Simulation summary

With B2GP-PLYP-D3(BJ)//ωB97X-D3(BJ), we obtain for gaseous RuBr2(CO)2 (name: dibromodicarbonylruthenium) (remark: not checked against measurements) a vertical ionisation energy (VIE) of 9.04 eV, an EA_vert of 2.24 eV, an electron affinity E(optimized neutral) − E(optimized anion) of 3.25 eV and a first VDE of the corresponding monoanion of 4.73 eV.

Calculations on the surface step CHC(O)CHC(C)O* + O* → CC(O)CHC(C)O* + OH* on the (211) face of rhodium with RPBE//rev-vdW-DF2 yield an ETS − EIS, with the reactants adsorbed separately as the initial state of 1.44 eV.

Calculations on dissociation of adsorbed CH2C(CH)CH2 into CH2C(C)CH2* and H* on Si-terminated t-MoSi2(112) (tetragonal) with r²SCAN+rVV10//rev-vdW-DF2 (remark: the same calculation in rev-vdW-DF2 missed its lab check) yield an Ea from the adsorbed reactant of 1.37 eV.

With GGA-PBEsol, we obtain for Sb-substituted m-phase Hf0.5Zr0.5O2 (P21/c) with a Sb cation fraction of 6.25% and a compensating O-vacancy fraction of 1.56% (zero pressure, one Hf15Zr15Sb2O63 SQS) (remark: not checked against measurements) a ⟨ε∞⟩ of 5.29.

With detailed balance with unit sticking on optB88-vdW//rev-vdW-DF2, we obtain for HI adsorbate on RuAl(100), Al-terminated (remark: the same calculation in rev-vdW-DF2 missed its lab check on binding energies) a desorption rate constant at 200 °C, log10(k/s⁻¹) of 10.8, a desorption rate constant at 300 °C, log10(k/s⁻¹) of 11.4 and a desorption rate constant at 400 °C, log10(k/s⁻¹) of 11.8.

Calculations on an O atom (neighbours Ga at 1.82 Å (which has 4 O), Zn at 2.01 Å (4 O), In at 2.08 Å (4 O); 2.77 Å from the defect) at an O vacancy (charge +2; the missing O was bonded to 1 Ga and 3 Zn; nearest metals Ga at 2.1 Å, Zn at 2.2 Å, Zn at 2.3 Å, Zn at 2.7 Å and Zn at 3.2 Å) in amorphous indium gallium zinc oxide with an atomic ratio of In:Ga:Zn = 2:1:2 with r²SCAN with a full core hole (remark: such values missed their lab check; a learned potential made the glass; includes a lasting rearrangement of the glass) yield an O K-edge absorption onset shift relative to the same atom without the defect of -0.17 eV and a change in oxygen K-edge X-ray absorption centroid energy from that of the same atom without the defect of 0.12 eV.

Calculations on gaseous IrI3⁻ (anion of: iridium triiodide) with ωB97M-V//ωB97X-D3(BJ) (remark: a ground state's spin is unsure) yield a spin multiplicity of the lowest electronic state of 2.

With rev-vdW-DF2, we obtain for the reaction Ti(CH3)2(Cp)* → Ti(CH3)2* + (Cp)* on Si-terminated C49-TiSi2(021) (axes a < c < b) (remark: this method missed its lab check) an Ea from the adsorbed reactant of 1.68 eV.

Calculations on cubic Ta (tantalum) (Im-3m) (relaxed [100] tensile loading at a fixed hydrostatic pressure of −2 GPa, stress and strain measured from equilibrium at that pressure) with r²SCAN yield a lateral strain ε_lat normal to the plane containing the load axis and [010] at 15% longitudinal tensile strain of -4.9 %, a lateral strain ε_lat normal to the plane containing the load axis and [010] at 16.4% longitudinal tensile strain of -5.4 %, a lateral strain ε_lat normal to the plane containing the load axis and [010] at 17.5% longitudinal tensile strain of -5.7 %, a lateral strain ε_lat normal to the plane containing the load axis and [010] at 18.1% longitudinal tensile strain of -6.0 %, a lateral strain ε_lat normal to the plane containing the load axis and [010] at 18.8% longitudinal tensile strain of -6.2 % and a lateral strain ε_lat normal to the plane containing the load axis and [010] at 20% longitudinal tensile strain of -6.7 %.

Calculations on an O atom (bonded to 1 In and 2 Ga; 2.62 Å from the defect) at an O vacancy holding one H (charge -1; as H on metal; the missing O was bonded to 1 In, 1 Ga and 2 Zn; nearest metals Ga at 2.0 Å, In at 2.1 Å, Zn at 2.3 Å, Zn at 2.4 Å and In at 3.6 Å) in amorphous InGaZnO4 (a-InGaZnO4) with r²SCAN (remark: not checked against measurements; a learned potential made the glass; it may ionize in a larger cell; metals trap two of the electrons, and in HSE06 such forms are almost never as stable as charge +1; without the cell's charged background, about 0.2 eV higher per unit of positive charge; with the core hole its sign may differ) yield an initial-state O 1s core-level shift (CLS) from the mean O binding energy in the defect-free film of 0.25 eV and a defect-induced initial-state shift in the O 1s binding energy of the same atom of 0.00 eV.

With r²SCAN+rVV10, we obtain for V,N-codoped polar orthorhombic Hf0.5Zr0.5O2 (Pca2₁) with V on 12.5% of cation sites and N on 6.25% of anion sites (zero pressure, one Hf14Zr14V4O60N4 SQS) a V effective coordination number of 4.0, an average bond distance of V to its bonded neighbors of 1.812 Å, a Hf effective coordination number of 6.4, an average bond distance of Hf to its bonded neighbors of 2.120 Å, a Zr effective coordination number of 6.3 and an average bond distance of Zr to its bonded neighbors of 2.128 Å.

Calculations on oxygen interstitial close to the SiO2/Si3N4 interface (site in a-SiO2 at 1.9 Å from interface no. 1, coordinated by 2 Si in the +2 state and by 2 Si in the -2 state) with HSE (remark: one site in one model; the defect moves or rebonds away from this site; this method missed its lab check) yield an A_iso(14N) of the atom with the highest spin population, q = +1 of 22.5 MHz.